Computed values

Crystal	Symmetry	System	Functional	Result
Ge3N8Si3	Pm	under biaxial strain of +2.25% in the (001) plane	MACE-MPA-0+D3(BJ) (machine-learned potential)	ΔE vs. the undeformed cell 13.39 meV per atom; mean in-plane stress σ_∥ (positive = tensile) 8.035 GPa
Ge2HfO8Zr	I-4	under biaxial strain of +2% in the (001) plane	HSE06@PBE	calculated E_g (direct) 5.650 eV